HSE06 predicts that amorphous aluminum silicon lanthanum oxynitride (Al0.5Si0.35La0.15O0.927N0.499) (remark: a learned potential made the glass) has a calculated gap with tail states of 4.25 eV. r2SCAN with HSE06's shift gives amorphous Zr49Hf28Ta23 oxide (remark: a learned potential made the glass) a calculated Tauc gap of 4.85 eV and a refractive index at 633 nm of 2.165. r2SCAN+rVV10 predicts that amorphous Hf57Al43 oxynitride with 21% N (remark: a learned potential made the glass) has a density of 7.437 g/cm³, a Young's modulus of 163 GPa, a mean coordination of the cations of 5.43, a mean bond length of 2.018 Å and a formation energy of -3.07 eV/atom. r2SCAN+rVV10 predicts that amorphous zirconium silicon lanthanum oxynitride (Zr0.55Si0.37La0.08O1.401N0.372) (remark: a learned potential made the glass) has a density of 4.671 g/cm³, a Young's modulus of 122 GPa, a mean coordination of the cations of 5.52, a mean bond length of 2.069 Å and a formation energy of -2.97 eV/atom. r2SCAN+rVV10 predicts that amorphous Al57Hf43 oxynitride with 20% N (remark: a learned potential made the glass) has a density of 6.516 g/cm³, a Young's modulus of 150 GPa, a mean coordination of the cations of 5.10, a mean bond length of 1.974 Å and a formation energy of -3.00 eV/atom. r2SCAN with HSE06's shift gives amorphous Al50Mg25Zr16Si9 oxide (remark: a learned potential made the glass) a calculated Tauc gap of 5.72 eV and a refractive index at 633 nm of 1.759. r2SCAN+rVV10 gives a-CH (atomic ratio C:H = 69:31, 2.899 g/cm3) (remark: a learned potential made the glass) a Young's modulus of 613 GPa, a mean coordination of 3.84, a mean bond length of 1.495 Å, a formation energy of 0.385 eV/atom and a pressure of 40 GPa. r²SCAN gives a-Sn0.62Si0.29In0.09O1.96 (remark: a learned potential made the glass) a static dielectric constant of 11.8. r2SCAN+rVV10 gives amorphous Ge11Te89 (remark: a learned potential made the glass) a density of 5.617 g/cm³, a Young's modulus of 19.0 GPa, a mean coordination of 2.41, a mean bond length of 2.781 Å and a formation energy of 0.106 eV/atom. r²SCAN predicts that a-Sn0.53Hf0.23In0.17Zn0.07O1.85 (remark: a learned potential made the glass) has a static dielectric constant of 15.7. r²SCAN gives a-Hf0.43Al0.31Si0.26O1.85 (remark: a learned potential made the glass) a static dielectric constant of 10.4. r²SCAN predicts that a-S0.57Ge0.25Sb0.18 (remark: a learned potential made the glass) has a static dielectric constant of 16.0. r2SCAN with HSE06's shift predicts that a-SiNH (atomic ratio Si:N:H = 53:11:36, 2.211 g/cm3) (remark: a learned potential made the glass; this method failed a lab check: refractive index) has a refractive index at 633 nm of 3.170. r²SCAN predicts that amorphous Ga40Zn32Zr28 oxide (remark: a learned potential made the glass) has a static dielectric constant of 17.6. r2SCAN with HSE06's shift predicts that amorphous Sn64Al36 oxide (remark: a learned potential made the glass) has a calculated Tauc gap of 2.85 eV and a refractive index at 633 nm of 1.944. r²SCAN predicts that a-Y0.8Ti0.2O1.6 (remark: a learned potential made the glass) has a static dielectric constant of 21.8.